1. CdBeTe2 (space group Pna21), Sb on Te's site: the study of a defect (r2SCAN+rVV10, against HSE06's band edges, with one trapped carrier's self-interaction removed) defect formation energy at mid-gap under the most favorable growth conditions 0.20 eV
2. Ti22N29 (space group C2/m): r2SCAN bulk modulus B 238 GPa
3. CoNi3Pt2(001) (space group P-1), slab: large: r2SCAN Ead of O using r²SCAN 0.86 eV
4. Zr3TaC4 (space group Pm-3m): r2SCAN weighted surface energy γ̄ (Wulff shape) 1.64 J/m2, Wulff area ratio A_{hkl}/A_total for the dominant form 100 %, flatness of the equilibrium crystal habit 1, degree of elongation of the equilibrium particle shape 1, sphericity (Wulff construction) 0.81, E_form (5 nm NP) -0.744 eV per atom
5. Na3V(SO4)3 (space group R-3): HSE06 computed smallest direct band-gap energy Eg,dir 3.13 eV
6. MnGe2O6 (space group P42/mnm): r2SCAN+U bulk modulus B 251 GPa
7. Ti2MnCo3 (space group R-3m), (10-11) surface: r2SCAN E_surf 2.55 J/m2
8. GeH2TeO6(001) (space group P1): r2SCAN+D4 (remark: may be polar) E_surf 0.87 J/m2
9. K29Li3Si32 (space group R-3): r2SCAN+rVV10 average volume per atom 30.5 A^3/atom
10. Cd2SiTe4 (space group I-4): r2SCAN+rVV10 average volume per atom 32.3 A^3/atom
11. TiIrSi (space group F-43m): r2SCAN average volume per atom 16.6 A^3/atom
12. WFeAl2Si2(001) (space group Pmma), no spin: r2SCAN E_surf 1.67 J/m2
13. AgCdBeAlS4 (space group Pc), Pd(Ag) center: r2SCAN+rVV10, against HSE06's band edges depth of the deepest CTL from the closest band edge 1.41 eV, donor transition level below the conduction band minimum 2.50 eV, acceptor ionization energy 1.96 eV, classical energy barrier to non-radiative capture at the defect 1.62 eV, peak position of the acceptor luminescence band 1.57 eV
14. Hf2MnIr (space group Fm-3m), compare: mixture: RPBE volume V from the Hammer–Hansen–Nørskov functional (RPBE) 17.05 A^3/atom, ΔEf (RPBE) -0.605 eV per atom
15. AlSbO3 (space group P6322): r2SCAN+rVV10 D_calc 4.71 g/cm^3, energy relative to the most stable decomposition products 1 meV atom⁻¹, atomization energy per atom 5.43 eV per atom
16. In3TaTe4 (space group Pnma): r2SCAN+rVV10 average volume per atom 35.8 A^3/atom